Calculated properties

C, two-dimensional crystal, bilayer, parallel stacking, C above a hollow site; HSE06 (remark: doubtful); work function Φ 4.34 eV
GaInS2, two-dimensional crystal; HSE06@PBE; computed minimum direct band gap 2.902 eV
CSeZr2 MAX phase (P63/mmc); r2SCAN; enthalpy of formation -1.43 eV/atom
VS2, sheet; rSCAN; VBM depth below vacuum 6.31 eV
Co2Fe2NiPd (P3m1), 1/1 SL; EAM (force field); bulk modulus B 153 GPa
CoCuFe4Ni2 (P4/mmm), 1/1 SL; MACE-MPA-0 (machine-learned potential); VRH shear modulus G 61.26 GPa; E_Hill 163.5 GPa; elastic constant C11 281.3 GPa; elastic constant C12 63.20 GPa; elastic constant C13 135.2 GPa; elastic constant C33 258.1 GPa
Ge4PdPt3 (Pm); PBEsol; volume per atom 16.1 Å³ per atom
Hf2NbO8W (P1), 1/1 SL; r2SCAN (remark: doubtful); density of states within about 0.4 eV of the Fermi energy 0.340 states/eV per atom